Computed values

Task: estimate the rev-vdW-DF2 result for the band of the symmetric Ru-F stretch of F bonded to three Ru (2 modes per cell) at the reacting site after the step WF5* → WF4* + F* (earlier: WF6 dissociates at its bond to F) on clean Ru(0001) (cell area 1.0 nm²) (remark: the product may have lower forms).
Answer: average length of the stretching bonds 2.253 angstrom

Q: What does rev-vdW-DF2 give for the reaction Al(CH3)2Cl* → Al(CH3)Cl* + CH3* on Al/Ni-terminated NiAl(110) precovered with 2.4 dmap per nm² (1.64 nm² cell, dmap: 1-dimethylamino-2-propoxide) (remark: this method missed its lab check on clean surfaces' barriers; the layer has a lower arrangement that the search missed; the barrier may be too high, as the path starts above the reactants' lowest state; the layer rearranges into a higher form than its reference, and a lower one may exist; the clean surface's cell may differ in width)?
A: The change in transition-state energy from the clean surface, with both energies relative to the gas is 0.57 eV.

Task: estimate the DFT-r2SCAN result for an O vacancy close to the o-Hf₀.₅Zr₀.₅O₂(100)/a-Al₂O₃ heterointerface (5.8 Å into orthorhombic Hf₀.₅Zr₀.₅O₂ from interface 2, site bonded to 2 Hf + 1 Zr) (remark: one site in one model; shallow levels aren't counted).
Answer: stable charge state with the Fermi level at the VBM of orthorhombic Hf₀.₅Zr₀.₅O₂ 2 e and stable charge state with the Fermi level at the CBM of orthorhombic Hf₀.₅Zr₀.₅O₂ 0.00 e

Q: What does binary-encounter-Bethe (BEB) theory on G0W0 levels//ωB97X-D3(BJ) give for gaseous CrO2Br2 (name: dibromodioxochromium) (remark: not checked against measurements)?
A: The electron-impact TICS at 100 eV is 13.7 Å², the electron-impact TICS at 200 eV is 11.1 Å², the electron-impact TICS at 500 eV is 6.69 Å² and the electron-impact TICS at 1000 eV is 4.10 Å².

Task: estimate the BEEF-vdW on rev-vdW-DF2 geometries result for an ordered monolayer of the carboxylic acid C19H38O2 (R-COOH → RCOO* + ½ H2, R = octadecyl) on bare tetragonal W2N(001), of the β-Mo2N type (3.64 molecules per nm², 2 per cell) (remark: not checked against measurements).
Answer: work function of the bare surface 4.18 eV

Q: What does DFT-r2SCAN give for an O atom (bonded to 1 In and 3 Zn at 1.93 to 2.12 Å) in amorphous In-Zn mixed oxide with a molar In-to-Zn ratio of 1:3 (undefected host, quenched structure no. 6) (remark: such values missed their lab check; a learned potential made the glass)?
A: The C_Q(¹⁷O) is 2.16 MHz and the EFG tensor asymmetry is 0.47.

Task: estimate the r²SCAN ΔSCF result for Ir on Ge's site in diamond-cubic Ge [Fd-3m] (at the measured lattice, charge -1, atom: Ge with 1 Ir at 2.35 Å and 3 Ge at 2.44 to 2.49 Å, 2.3 Å from the defect) (remark: such values missed their lab check; the ground state's spin is unsure; one k-point can split like atoms by about 0.3 eV).
Answer: EB(Ge 2p) − EB(Ge 2p, perfect crystal) -0.44 eV, initial-state component of the germanium 2p XPS chemical shift, referenced to the defect-free host -0.42 eV and core-hole screening component of the germanium 2p XPS chemical shift vs. the defect-free crystal -0.02 eV

Task: estimate the ωB97M-V/SMD//B3LYP-D4 with no outer waters result for the aqueous [TiF₅(OH)]²⁻/[TiF₅(H₂O)]²⁻ couple with H⁺ uptake (remark: this method missed its lab check; the method's mean absolute error on like measurements is 0.49 V).
Answer: standard electrode potential relative to the standard hydrogen electrode (SHE) -0.48 V